## (10-11) trigonal tellurium surface (space group #152), 11.6 Å film
PBE+D3(BJ) results
remark: doubtful: it includes the strain energy of another functional's geometry
surface energy per unit area: 0.9 J m⁻²

## (110) FeMnV2 surface (space group #123), 4.0 Å film
PBEsol results
surface energy per unit area: 2.9 J m⁻²

## (110) NiCoFe surface (space group #107), 6.9 Å film
SevenNet-0 (machine-learned potential) results
surface energy per unit area: 1.9 J m⁻²

## (001) Nb2TaCN2 surface (space group #71), 18.9 Å film
PBE results
surface energy per unit area: 1.7 J m⁻²

## (001) Sn2In2Au surface (space group #12), 6.4 Å film
revPBE results
remark: doubtful: it includes the strain energy of another functional's geometry
surface energy per unit area: 0.2 J m⁻²

## (100) PdSeS surface (space group #29), 11.5 Å film
PBEsol results
surface energy per unit area: 0.6 J m⁻²

## brookite TiO2 (space group Pbca), (010) surface, 4.6 Å film
optB88-vdW results
remark: doubtful: it includes the strain energy of another functional's geometry
surface energy per unit area: 1.0 J m⁻²
experiment: TiO2 (brookite, Pbca): mean surface energy 1 J/m² (calorimetry)

## (100) TiNbO4 surface (space group #65), 13.4 Å film
PBE results
surface energy per unit area: 0.5 J m⁻²

## alpha-quartz GeO2 (space group P3221), (0001) surface, 9.5 Å film
RPBE results
remark: doubtful: it includes the strain energy of another functional's geometry
surface energy per unit area: 0.7 J m⁻²

## (010) NiPtGe2 surface (space group #26), 17.8 Å film
PET-OMat-S (machine-learned potential) results
surface energy per unit area: 1.4 J m⁻²

## (001) α-cristobalite-like carbon dioxide surface (space group #92), 9.9 Å film
WC results
surface energy per unit area: -0.1 J m⁻²

## (110) CsCl-type RhMn surface, 4.2 Å film
PW91 results
remark: doubtful: it includes the strain energy of another functional's geometry
surface energy per unit area: 2.1 J m⁻²

## zinc-blende CdSe (space group F-43m), (110) surface, 8.6 Å film
bond-order (force field) results
surface energy per unit area: 0.7 J m⁻²

## (100) HInO2 surface (space group #31), 6.7 Å film
SevenNet-l3i5 (machine-learned potential) results
surface energy per unit area: 1.0 J m⁻²

## (10-11) Co6TiGe6 surface (space group #191), 7.6 Å film
r2SCAN results
remark: doubtful: it includes the strain energy of another functional's geometry
surface energy per unit area: 1.7 J m⁻²

## TiSiO4 (space group I41md), (110) surface, 8.8 Å film
PBE results
surface energy per unit area: 0.5 J m⁻²